Within rVV10, As_Se (site 1 of 4) in W₂CrSe₄Te₂ [P3m1, trigonal] (site fraction 1/16) (remark: doubtful) is found to have a total spin magnetic moment of the cell of 0.134 μB and a largest on-site spin moment of 1.699 μB.
A neutral W interstitial in MnWO4 [Cmcm] (36-atom cell) was studied in DFT (r2SCAN) (remark: not the ground state), where its total spin magnetic moment of the cell equals 30 μB and its largest on-site spin moment equals 4.329 μB.